Calculated properties

OH-terminated amorphous HfO₂ (6.7 OH nm⁻²), (cyclopentadienyl)tris(dimethylamido)hafnium adsorbed on a full inhibitor layer of 1-hexyne (bound by BuCCH + OH* → C6H9* + H2O; 5.0 per nm²), less one molecule per cell,, 1.19 nm² cell by transition-state theory on ωB97M-V//r2SCAN+rVV10 (remark: not checked against measurements; one patch of a glass that a learned potential made; with estimated vibrations) => Arrhenius activation energy of molecular desorption (250 °C) 0.95 eV, log10 of the rate constant of molecular desorption in s⁻¹ (150 °C) 7.7, log10 of the rate constant of molecular desorption in s⁻¹ (250 °C) 9.9, log10 of the rate constant of molecular desorption in s⁻¹ (350 °C) 11.4